Simulation summary

compound & space group & theory & theoretical minimum direct band gap [eV] \\
\hline
orthorhombic CuScTcS4 & Imm2 & DFT-r2SCAN & 0.11 \\
tetragonal NaCdAs & P4/nmm & DFT-HSE06 & 0.44 \\
SrMn2P2 & I4/mmm & DFT-HSE06 & 1.29 \\
orthorhombic CaFeRuO4 & Pnma & r2SCAN+U & 0.43 \\
monoclinic AgTiVO5 & C2/m & DFT-r2SCAN & 1.49 \\
monoclinic SrCuS2O6 & P2_1/c & DFT-r2SCAN & 0.79 \\
monoclinic BiRuO4 & P2_1 & DFT-HSE06 & 1.70 \\
triclinic Hf2MoO6 & P-1 & r2SCAN+U & 1.57 \\
BeCrN2 & R3m & DFT-HSE06 & 1.88 \\
Bi4B18SeS17 & P1 & DFT-HSE06 & 0.19 \\
triclinic HI2O5F & P1 & DFT-HSE06 & 4.62 \\
monoclinic BaIn2BiSb & P2_1/m & r2SCAN+rVV10 & 0.20 \\